Computed values

When N-site-doped GaN (P63mc, [Bi]/([Bi]+[N]) = 2.78%, N_Bi = 1.2×10²¹ cm⁻³) (periodic array of neutral dopants, at the undoped r2SCAN lattice, no spin-orbit coupling) is calculated with HSE06 on r²SCAN geometries (remark: not checked against measurements), the computed first moment of the second-lowest in-gap impurity band, measured from the VBM is 1.24 eV, the computed lower edge of the second-lowest in-gap impurity band relative to the valence band maximum is 1.08 eV, the computed top of the second-lowest impurity band in the gap above the valence band edge is 1.72 eV, the band filling of the second-lowest impurity band inside the gap is 100 %, the Bi site projection of the second-lowest in-gap defect band is 34 % and the weight on atoms neighboring Bi of the second-lowest impurity band in the band gap is 19 %.
We ran TASK on r²SCAN geometries on MgZnO<sub>2</sub>, Pmc2₁ phase, with 6.25% of Zn replaced by Sn (1.3 × 10^21 cm^-3) (ordered alloy, periodic array of neutral dopants, at the undoped r2SCAN lattice, no spin-orbit coupling) (remark: not checked against measurements) and found that its computed first moment of the second-lowest in-gap impurity band, measured from the VBM is 1.77 eV, its computed lower edge of the second-lowest in-gap impurity band relative to the valence band maximum is 1.65 eV, its computed top of the second-lowest impurity band in the gap above the valence band edge is 1.81 eV, its band filling of the second-lowest impurity band inside the gap is 100 %, its Sn site projection of the second-lowest in-gap defect band is 27 % and its weight on atoms neighboring Sn of the second-lowest impurity band in the band gap is 54 %.